{"formula": "diamond cubic Si", "case": "selenium-selenium pair (SeSi–SeSi), charge +1, spin 1/2, about D3d symmetry, nucleus: Si with 3 Si at 2.32 to 2.35 Å and 1 Se at 2.40 Å, with the most spin, mean of 6 alike", "xc": "r2SCAN on HSE06 geometries", "remark": "probably depends on the cell's size; sensitive to the k-mesh; the isotropic part lacks core polarization", "Fermi-contact hyperfine coupling a for silicon-29 [MHz]": -18.6, "b(²⁹Si) (A∥ = a + 2b) [MHz]": -5.85}
{"formula": "clean (010)-oriented NiSi surface (Pnma convention, b shorter than a and c)", "case": "C atom (bonded to 3 H and C; one of 4 alike) of intact adsorbed Zr(NEtMe)4, adsorbed at a surface density of 0.44 × 10¹⁴ per cm²", "xc": "r2SCAN+rVV10", "remark": "the thin slab distorts; the surface is metastable, as it has a lower form; partly dissociated, with a bond stretched by over 18%", "d(C–H) [Å]": 1.09, "bonded C–C distance [Å]": 1.51, "height h above the top non-H atom of the adsorbate-free slab [Å]": 2.8}
{"formula": "amorphous Si₃N₄ surface with 4.3 F/nm² and 4.3 NH/nm²", "case": "etch step (*N)SiF3 + HF(g) + H2O(g) → *NH + H2O(g) + SiF4(g) (HF breaking the last Si-N back bond, with H2O as the proton's relay; once the site has reacted with 2 HF), four-coordinate Si site, Si-F = 1.57/1.57/1.58 Å and Si-N = 1.68 Å in the initial state, 1.68 Å bond dissociates, 1.16 nm² periodic cell", "xc": "r2SCAN+rVV10", "remark": "not checked against measurements; its edge-sharing tetrahedra may be unusually reactive; one patch of a glass that a learned potential made; one site of one small amorphous model; the reference surface relaxed to a lower form; the surface is metastable, as it has a lower form", "E_rxn (non-interacting products minus non-interacting reactants) [eV]": -0.42, "energy of the adsorbed products relative to the separated reactants [eV]": -1.73, "product desorption energy (total for both gas molecules) [eV]": 1.31}
{"formula": "interstitial H in amorphous In-Al oxide (In:Al = 2:1)", "xc": "DD-PBE0", "remark": "a learned potential made the glass; not checked against measurements; in r2SCAN it would probably ionise first at some sites", "standard deviation of the easiest single hop's barrier height over sites, for H hopping from metal to metal in charge state -1 [eV]": 0.35}
{"formula": "reaction Rh(hfac)(CO)2* + H* → Rh(CO)2* + Hhfac* on Rh(111) precovered with 7.6 H per nm²", "case": "1.57 nm² cell, Hhfac: hexafluoroacetylacetone (enol), hfac: hexafluoroacetylacetonate", "xc": "harmonic transition-state theory on rev-vdW-DF2", "remark": "this method missed its lab check on clean surfaces' barriers; the barrier may be too low, as DFT didn't follow the whole path; DFT didn't follow the whole path; may be too fast, as any rise to the separated fragments isn't counted", "log10(k_f/s⁻¹) at 200 °C, per site at unit coverages": 1.0, "log10(k_f/s⁻¹) at 300 °C, per site at unit coverages": 3.2, "log10(k_f/s⁻¹) at 400 °C, per site at unit coverages": 4.8}
{"formula": "amorphous oxide of Ga and Zn in the atomic ratio 1:1", "case": "Ga atom (bonded to 4 O; to 5 O without the defect; 2.96 Å from the defect) at an O vacancy holding two H (charge +2; as one H on metal and a hydroxyl; the missing O was bonded to 2 Ga and 1 Zn; nearest metals Ga at 1.5 Å, Zn at 2.4 Å, Ga at 2.5 Å, Zn at 3.1 Å and Zn at 3.3 Å)", "xc": "r²SCAN", "remark": "not checked against measurements; a learned potential made the glass; without the cell's charged background, about 0.2 eV higher per unit of positive charge; with the core hole its sign may differ", "Ga 1s BE shift (initial state only) vs. mean Ga BE of the defect-free film [eV]": 0.16, "Ga 1s binding energy shift in the initial-state approximation, relative to the same atom without the defect [eV]": 0.38}
{"formula": "monoclinic HfO₂", "sg": "P2₁/c", "case": "silicon-zirconium pair (SiHf–ZrHf), charge +1, spin 1/2, about C1 symmetry, nucleus: Hf with 7 O at 2.05 to 2.23 Å, 2.18 Å from the atom with the most spin", "xc": "r2SCAN on HSE06 geometries", "remark": "the isotropic part lacks core polarization", "isotropic hyperfine coupling constant of ¹⁷⁷Hf [MHz]": -9.61, "¹⁷⁷Hf anisotropic hyperfine parameter b (A∥ = a + 2b) [MHz]": 0.33}
{"formula": "rutile GeO2", "sg": "P42/mnm", "case": "vacancy of Ge, net spin 1 μB at charge -3 and 0 μB at charge -4", "xc": "HISS", "remark": "this method missed its lab check", "(3-/4-) transition level above the valence band [eV]": 2.70, "(3-/4-) transition level below the conduction band [eV]": 2.34}
{"formula": "aqueous cleavage of the Si-O bond of Si(OSi(OH)3)(OH)2-OSi(OH)3 (a cluster model of SiO2) by water (helped by H3PO4)", "case": "associative pathway, 3 additional explicit waters, etchant concentration 1 mol/L", "xc": "ωB97M-V/SMD//B3LYP-D4", "remark": "this method missed its lab check", "gas-phase electronic contribution to the activation free energy at 25 °C [kJ mol⁻¹]": -48.6, "continuum solvation component of the Gibbs free energy barrier at 25 °C [kJ mol⁻¹]": 47.3, "zero-point correction to the Gibbs free energy barrier at 25 °C [kJ mol⁻¹]": 10.0, "ΔH‡_thermal (25 °C, excl. ZPE) [kJ mol⁻¹]": -9.5, "activation entropy term −TΔS‡ at 25 °C [kJ mol⁻¹]": 79.7}
{"formula": "joint HF–H₃PO₄ attack on the Si-O bond of Si(OH)₂F-OH in water", "case": "explicit solvation by 3 extra waters, 1 molar etchant in preassociated form, associative channel", "xc": "ωB97M-V/SMD//B3LYP-D4", "remark": "this method missed its lab check", "Gibbs free energy of activation ΔG‡ at 25 °C for the greatest climb from the reactants or any previously reached minimum [kJ mol⁻¹]": 43.9, "log10 of the Eyring rate constant per bond (s⁻¹) at 25 °C and 1 M preassociated etchant": 5.1}
{"formula": "the third intermediate in the aqueous cleavage of the Ge-N bond of GeF3-NHGe(OH)3 (a cluster model of the oxidised surface of a nitride of Ge) by F⁻", "case": "3 further explicit waters, etchant at 1 mol/L, associative path; at this point: adduct", "xc": "ωB97M-V/SMD//B3LYP-D4", "Ge–N(leaving group) Wiberg bond index": 0.46, "IAO atomic charge at the Ge centre [e]": 1.81, "net atomic charge of the leaving N from IAO population analysis [e]": -0.89, "new-bond Ge–O Wiberg index": 0.58}
{"formula": "V_Ga close to the coherent In₀.₅Ga₀.₅As/InP(001) heterointerface, In₀.₅Ga₀.₅As strained to InP", "case": "8.1 Å into the In₀.₅Ga₀.₅As from interface 1, site bonded to 4 As", "xc": "HSE06", "remark": "one site in one model; this method missed its lab check", "Fermi-contact term A_iso for As-75, atom of highest spin density, q = -2 [MHz]": 315.0}
{"formula": "hydroxylated (0001) surface of α-Al₂O₃ with a bridging OH density of 15.3 nm⁻²", "case": "reaction O-H* + Mn(iPr-amd)2 → O-Mn(iPr-amd)* + HiPr-amd (first ligand exchange; iPr-amd = N,N'-diisopropylacetamidinato), 1.37 nm² slab cell", "xc": "transition-state theory on r2SCAN+rVV10", "remark": "this method missed its lab check on barriers; crowded by its periodic images; the products lie above the transition state", "log10[k(100 °C)/s⁻¹], starting from the adsorbed state": 9.8, "log10[k(200 °C)/s⁻¹], starting from the adsorbed state": 10.5, "log10[k(300 °C)/s⁻¹], starting from the adsorbed state": 10.9, "log10[k(400 °C)/s⁻¹], starting from the adsorbed state": 11.2}
{"formula": "bare Ru(0001)", "case": "band of the antisymmetric Ru-B stretch of B bonded to three Ru (the lower in wavenumber of 2 such; one mode per cell) at the reacting site after the step BH3 → BH2* + H*, 1.0 nm² cell", "xc": "PBEsol", "remark": "not checked against measurements; the product may have lower forms", "per-cell infrared absorption intensity for light polarized normal to the surface [km/mol]": 0.4}
{"formula": "surface reaction CF₂CCHCCF* → CCCHCCF₂* + F* over θ-CuAl₂(101) (Al/Cu termination)", "xc": "harmonic transition-state theory on rev-vdW-DF2", "remark": "this method missed its lab check on barriers; the surface itself rearranges", "log10(k_f/s⁻¹) at 200 °C": 6.8, "log10(k_f/s⁻¹) at 300 °C": 8.0, "log10(k_f/s⁻¹) at 400 °C": 8.8, "log10 k_b (s⁻¹ per site, unit coverages) at 300 °C": -9.0, "base-10 logarithm of the reactive sticking coefficient at 300 °C": 0.0}
{"formula": "In₂O₃ in the amorphous state", "case": "O atom (bonded to 4 In at 2.12 to 2.24 Å), quenched structure 7, no defects", "xc": "r2SCAN with semicore states", "remark": "such values missed their lab check; a learned potential made the glass", "¹⁷O quadrupole coupling constant (C_Q) [MHz]": -1.63}
{"formula": "perovskite GdScO3", "case": "(110) film at +2% biaxial strain, space group Pnma, pseudocubic axes a ≤ b, single domain at 0 K and fixed strain", "xc": "LDA", "remark": "not checked against measurements", "average total (electronic + ionic) dielectric constant": 23.8, "static out-of-plane permittivity": 23.4, "a-axis static dielectric constant": 22.0, "static dielectric tensor component ε_bb": 22.0, "static relative permittivity along the c axis": 27.4}
{"formula": "BAs", "sg": "F4̄3m", "case": "Si substituting for B at the As core of a 30° Shockley partial, Burgers vector 1/6⟨112⟩, line along ⟨110⟩, glide plane (111), core structure: glide set, with its core atoms paired along the line, one defect per 13.5 Å of line", "xc": "r²SCAN", "remark": "this method missed its lab check in Si; includes the potential of a charged line, which depends on the cell", "E_b to the dislocation (E_b > 0 attractive), E_F − E_VBM = 0.11 eV [eV]": 0.38, "E_b to the dislocation (E_b > 0 attractive), E_F − E_VBM = 0.7 eV [eV]": 0.98}
{"formula": "bare (111)-oriented platinum surface", "case": "O atom (in CO; bonded to C) of the adsorbed product of the step CoCp(CO)2 → Co(C5H5)(CO)* + CO*, adsorbed at a surface density of 0.94 × 10¹⁴ per cm²", "xc": "r2SCAN+rVV10", "remark": "not fully relaxed in its magnetic state; the product may have lower forms", "d(O–C) [Å]": 1.17, "height h above the top non-H atom of the adsorbate-free slab [Å]": 2.8}
{"formula": "cubic diamond (C)", "case": "rhenium substitutional (ReC), charge +1, spin 1, about Td symmetry, nucleus: C with 4 C at 1.54 Å, 3.57 Å from the atom with the most spin, mean of 6 alike", "xc": "r2SCAN on HSE06 geometries", "integrated spin magnetization in the atom's Voronoi volume [electrons]": 0.000}
{"formula": "Pd", "sg": "Fm3̄m", "case": "iodine diffusing interstitially, at 1 bar I2, assuming a dilute solution and no compound formation", "xc": "r2SCAN+rVV10 + harmonic transition-state theory on rescaled r2SCAN geometries and vibrations", "remark": "not checked against measurements; run without spin, though r2SCAN would give the crystal moments; the small cell strains the interstitial, raising its energy; the small cell strains the saddle, raising its energy; one saddle of the network is mostly a move of host atoms, with an assumed prefactor", "log10 permeability in atoms/(m·s) at 100 °C": -45.2, "log10 permeability in atoms/(m·s) at 400 °C": -16.8, "log10 permeability in atoms/(m·s) at 800 °C": -3.6}
{"formula": "wurtzite AlN", "case": "technetium incorporated on the aluminum sublattice (TcAl), charge +1, spin 1/2, about Cs symmetry, nucleus: Al with 4 N at 1.87 to 1.91 Å, 3.16 Å from the atom with the most spin, mean of 2 alike", "xc": "r2SCAN on HSE06 geometries", "remark": "the isotropic part lacks core polarization", "²⁷Al isotropic hyperfine coupling constant [MHz]": 17.0, "b(²⁷Al) = (A_∥ − A_iso)/2 [MHz]": 1.79}
{"formula": "the reaction IrH(PF3)4* → IrH(PF3)3* + PF3* on Ir(111) precovered with 5.6 NH per nm²", "case": "1.61 nm² cell", "xc": "optB88-vdW//rev-vdW-DF2", "remark": "the same calculation in rev-vdW-DF2 missed its lab check on clean surfaces' barriers; the layer has a lower arrangement that the search missed; the barrier may be too high, as the path starts above the reactants' lowest state; the layer rearranges into a higher form than its reference, and a lower one may exist; the search may have missed a lower arrangement of the layer; a lower path, on which other bonds change too, may exist; only an estimate, as no saddle converged", "E_a from the adsorbed reactant [eV]": 0.73, "transition-state energy relative to the gas-phase reactant [eV]": -0.30}
{"formula": "Si₂Cl₆(ads) on CoSi₂(111) (Si-term., 1.8 PF₃/nm² preadsorbed)", "case": "simulation cell of 1.12 nm² in the surface plane", "xc": "r2SCAN+rVV10//rev-vdW-DF2", "remark": "the same calculation in rev-vdW-DF2 missed its lab check on clean surfaces", "E_ads (negative if bound) [eV]": -0.63, "shift in adsorption energy vs. the clean surface (positive if weaker) [eV]": -0.12}
{"formula": "H₂ adsorbed on (110)-oriented, Al/Ni-terminated NiAl after prior adsorption of 7.5 I atoms per nm²", "case": "simulation cell of 0.94 nm² in the surface plane", "xc": "rev-vdW-DF2", "remark": "a rough estimate, and no saddle", "penetration energy of the molecule through the preadsorbed layer vs. gas phase [eV]": 0.73}
{"formula": "gas-phase ligand exchange between HfI₄ and BCl₃ to form HfClI₃ and BCl₂I", "xc": "ωB97M-V//ωB97X-D3(BJ)", "remark": "not checked against measurements", "enthalpy change from reactants to products at 298 K [kJ mol⁻¹]": 11.8, "reaction Gibbs free energy (T = 100 °C, p = 1 bar) [kJ mol⁻¹]": 1.2, "reaction Gibbs free energy (T = 200 °C, p = 1 bar) [kJ mol⁻¹]": -1.9, "reaction Gibbs free energy (T = 300 °C, p = 1 bar) [kJ mol⁻¹]": -5.0, "reaction Gibbs free energy (T = 400 °C, p = 1 bar) [kJ mol⁻¹]": -8.3}
{"formula": "the reaction CoCp2(g) + 20 N2O(g) → Co(s) + 10 CO2(g) + 5 H2(g) + 20 N2(g)", "xc": "rev-vdW-DF2", "remark": "this method missed its lab check, putting depositions too far uphill", "reaction energy without zero-point or thermal corrections [eV]": -46.58, "thermodynamic driving force as ΔG of reaction at 200 °C, each gas at 1 bar [eV]": -57.59, "thermodynamic driving force as ΔG of reaction at 300 °C, each gas at 1 bar [eV]": -59.54, "thermodynamic driving force as ΔG of reaction at 400 °C, each gas at 1 bar [eV]": -61.54}
{"formula": "OH-terminated α-cristobalite SiO₂(101) with 4.9 single Si-OH groups per nm²", "case": "band of the Hf-Cl stretch of Cl bonded to Hf (one mode per cell) at the reacting site after the step La-O-H* + HfCl4 → La-O-HfCl3* + HCl (earlier: LaCp3 binds at O-H and loses Cp as CpH, then H2O replaces the grafted group's Cp with OH, releasing CpH (twice)), lateral cell size 1.6 nm²", "xc": "r2SCAN+rVV10", "remark": "the product may have lower forms; less sure, as it couples to atoms that were held", "relative weight of the specified vibration in the band [%]": 72}
{"formula": "baddeleyite (ZrO₂)", "case": "chlorine-fluorine pair (ClO–FO), charge +1, spin 1/2, on the O site with 3 Zr at a mean 2.09 Å and the O site with 3 Zr at a mean 2.09 Å, about C1 symmetry, nucleus: Zr with 7 O at 2.05 to 2.28 Å, 3.18 Å from the atom with the most spin", "xc": "PBEsol on HSE06 geometries", "remark": "hardly checked against measurements for such a metal; the orbital term is left out, and may be large; the isotropic part lacks core polarization", "axial hyperfine parameter b of ⁹¹Zr (defined by A∥ = a + 2b) [MHz]": -4.62}
{"formula": "F-43m GaSb host with tellurium incorporated at 3.12% of the antimony lattice positions (5.5×10²⁰ cm⁻³)", "case": "ordered doping with neutral centers, lattice parameters constrained to undoped r2SCAN+rVV10 values, excluding spin-orbit coupling", "xc": "r²SCAN", "remark": "not checked against measurements", "VBM energy of the doped crystal relative to the pristine VBM, after alignment at the host cores [eV]": -0.066, "Bloch spectral weight of the VB edge [%]": 99, "percentage contribution of tellurium to the valence band maximum (VBM) [%]": 1.8, "ΔE_CBM (doped minus undoped, host cores aligned) [eV]": -0.071, "Bloch character retained by the conduction band edge [%]": 99, "projection of the CBM state onto Te [%]": 2.8}
{"formula": "ordered Hf₀.₅Zr₀.₅O₂", "sg": "Pc", "case": "silicon-vacancy pair (SiHf–VO), polar orthorhombic phase, Hf and Zr in alternate (001) planes, charge -1, spin 1/2, on the O site with 2 Hf and 1 Zr at a mean 2.11 Å, about C1 symmetry, nucleus: O with 1 Si at 1.73 Å, 1 Hf at 2.09 Å and 1 Zr at 2.28 Å, 1.73 Å from the atom with the most spin", "xc": "DD-PBE0 on HSE06 geometries", "remark": "the sign means little, as η is near 1", "¹⁷O quadrupole coupling constant [MHz]": -2.87}
{"formula": "stepped W(110) surface with a single Sb adatom at a close-packed step", "xc": "transition-state theory on RPBE with r2SCAN+rVV10's prefactor", "remark": "the same calculation in r2SCAN+rVV10 missed its lab check on barriers", "interlayer mass-transport rate per path, hopping mechanism, downward, at 25 °C [s⁻¹]": 4.3, "interlayer mass-transport rate per path, hopping mechanism, downward, at 100 °C [s⁻¹]": 920, "interlayer mass-transport rate per path, hopping mechanism, downward, at 250 °C [s⁻¹]": 420000, "interlayer mass-transport rate per path, hopping mechanism, downward, at 400 °C [s⁻¹]": 1.3e+07}